[a search for surface states (r²SCAN+rVV10)] PbSnTe2 (R-3m) (remark: may differ on a face or cut of like energy): calculated band gap narrowing due to unoccupied surface states = 0.00 eV, calculated in-gap extent of occupied surface states above the bulk VBM = 0.00 eV, calculated total extent of surface states into the band gap = 0.00 eV
[a search for surface states (r²SCAN+rVV10)] Al₂SbAs (I4̄2d, tetragonal) (remark: may differ on a face or cut of like energy): calculated band gap narrowing due to unoccupied surface states = 0.46 eV, calculated in-gap extent of occupied surface states above the bulk VBM = 0.00 eV, calculated total extent of surface states into the band gap = 0.46 eV
[a search for surface states (r²SCAN)] Cu₂HgSiSeS₃ (Cm, monoclinic) (remark: may differ on a face or cut of like energy): calculated band gap narrowing due to unoccupied surface states = 0.00 eV, calculated in-gap extent of occupied surface states above the bulk VBM = 0.03 eV, calculated total extent of surface states into the band gap = 0.03 eV
[a search for surface states (r²SCAN)] wurtzite-kesterite copper zinc silicon sulfide: calculated band gap narrowing due to unoccupied surface states = 0.00 eV, calculated in-gap extent of occupied surface states above the bulk VBM = 0.11 eV, calculated total extent of surface states into the band gap = 0.11 eV
[a search for surface states (r²SCAN)] Cu2InAlSeS3 (P1) (remark: may differ on a face or cut of like energy): calculated band gap narrowing due to unoccupied surface states = 0.00 eV, calculated in-gap extent of occupied surface states above the bulk VBM = 0.00 eV, calculated total extent of surface states into the band gap = 0.00 eV
[a search for surface states (r²SCAN)] titanyl sulfate (Pnma, orthorhombic): calculated band gap narrowing due to unoccupied surface states = 0.00 eV, calculated in-gap extent of occupied surface states above the bulk VBM = 0.26 eV, calculated total extent of surface states into the band gap = 0.26 eV
[a search for surface states (r²SCAN)] LuGa(BO₃)₂ (R3̄, rhombohedral): calculated band gap narrowing due to unoccupied surface states = 0.35 eV, calculated in-gap extent of occupied surface states above the bulk VBM = 0.51 eV, calculated total extent of surface states into the band gap = 0.86 eV
[a search for surface states (r²SCAN)] beta-lutetium borate: calculated band gap narrowing due to unoccupied surface states = 0.28 eV, calculated in-gap extent of occupied surface states above the bulk VBM = 0.50 eV, calculated total extent of surface states into the band gap = 0.78 eV